First-principles data

Q: What does r2SCAN+rVV10 give for strontium nickel nitride (SrNiN) (#63)?
A: The net magnetic moment μ is 0.00 Bohr magnetons per atom.

Task: estimate the DFT (r2SCAN) result for uranium neptunium aluminum boride (UNpAlB6) (#55).
Answer: net magnetic moment μ 0.00 Bohr magnetons per atom

Task: estimate the r2SCAN+U result for barium cobaltate (#15).
Answer: net magnetic moment μ 0.00 Bohr magnetons per atom

Task: estimate the DFT (PBEsol) result for ZrCuSiAs (#129).
Answer: net magnetic moment μ 0.00 Bohr magnetons per atom

Task: estimate the HSEsol result for zincblende zinc monoselenide (#216).
Answer: net magnetic moment μ 0.00 Bohr magnetons per atom

Q: What does r2SCAN+rVV10 give for Sr2Bi (I4/mmm)?
A: The net magnetic moment μ is 0.00 Bohr magnetons per atom.

Q: What does DFT (PBE) give for CsPr2CuTe4 (Cmcm) (remark: 4f moments left out)?
A: The net magnetic moment μ is 0.00 Bohr magnetons per atom.

Task: estimate the r2SCAN+U+rVV10 result for Mn2SbBr (#164).
Answer: net magnetic moment μ 0.00 Bohr magnetons per atom

Task: estimate the r2SCAN+U result for Mn3ReO6 (P1).
Answer: net magnetic moment μ 0.00 Bohr magnetons per atom

Task: estimate the DFT (r2SCAN) result for cesium manganese chromium oxide (Cs2MnCrO4) (#82).
Answer: net magnetic moment μ 0.38 Bohr magnetons per atom

Q: What does HSEsol give for copper titanium sulfide (Cu4TiS4) (#121)?
A: The net magnetic moment μ is 0.00 Bohr magnetons per atom.

Q: What does r2SCAN+U+rVV10 give for Ca2NiO2Cl2 (#139)?
A: The net magnetic moment μ is 0.00 Bohr magnetons per atom.